First-principles data

* gas-phase insertion WH2Cp2 + SiHCl → WH(SiH2Cl)Cp2: ωB97X-D3(BJ) W-H distance (reacting bond in the first reactant) 1.70 Å, W-H Mayer bond order (reacting bond in the first reactant) 0.90, Hirshfeld charge on the W in the first reactant 0.17 e